Calculated properties

Si dangling bond (backed by three N) with the Si replaced by Sb, near the interface of Si3N4 on the polar faces of GaN, 1.0 Å into amorphous Si3N4 from interface 2 (N face, (000-1), of GaN) | TASK (remark: one site in one model; one charge is only metastable; the glass itself may hold the carrier; the same calculation in HSE06 missed its lab check) | defect transition level (0/-1) above EV of GaN: 3.97 eV | defect transition level (0/-2) above EV of GaN: 3.88 eV | defect transition level (-1/-2) above EV of GaN: 3.79 eV
V_Ga near the interface of pseudomorphic Al0.25Ga0.75N on GaN(0001), interface 2: N-polar GaN(000-1) against Al0.25Ga0.75N, site 1.6 Å into GaN with 4 N neighbours | TASK (remark: one site in one model; one charge is only metastable; the defect moves or rebonds away from this site; a broken-symmetry spin state; the same calculation in HSE06 missed its lab check) | defect transition level (+2/+1) above EV of GaN: -0.38 eV
O vacancy decorated with 2 H atoms in the interfacial region of SiO2 on GaN(1-100), 0.7 Å from interface 1 on the amorphous SiO2 side | HISS (remark: one site in one model; a metastable level in HSE06; includes a wider rearrangement of the stack; the same calculation in HSE06 missed its lab check) | defect transition level (+2/+1) above EV of GaN: 3.29 eV
a Ga dangling bond (backed by three N) with added SH near the interface of Al2SiO5 on GaN(0001), 0.8 Å into the GaN from interface 1, the Ga face, (0001), of GaN against Al2SiO5 | r2SCAN meta-GGA (remark: one site in one model; a metastable level in HSE06; a lower structure may be missing; the passivant also bonds to other atoms; a nearby site is lower; a lower state of another sort isn't counted; its depth differs with its charge; the same calculation in HSE06 missed its lab check) | defect transition level (+1/0) above EV of GaN: 0.24 eV
V_O–N complex near the Al2O3/GaN(0001) interface, 1.1 Å into amorphous Al2O3 from interface 2 (N face, (000-1), of GaN) | HISS (remark: one site in one model; the same calculation in HSE06 missed its lab check) | defect transition level (+1/0) above EV of GaN: 0.85 eV | defect transition level (0/-1) above EV of GaN: 2.33 eV